DFT results

α-alumina (R-3c), Ge-Y pair (GeAl–YAl), charge 0, spin 1/2, about C3 symmetry by PBEsol on HSE06 geometries (remark: this charge is never the stable one) -> summed spin population Σρ(Al) 0.03 electrons, summed spin population Σρ(Ge) 0.36 electrons, summed spin population Σρ(O) 0.61 electrons, summed spin population Σρ(Y) 0.00 electrons
wurtzite aluminum nitride, Al-site Ni (NiAl), charge 0, spin 3/2, about C3v symmetry by r2SCAN on HSE06 geometries -> summed spin population Σρ(Al) 0.09 electrons, summed spin population Σρ(N) 1.06 electrons, summed spin population Σρ(Ni) 1.86 electrons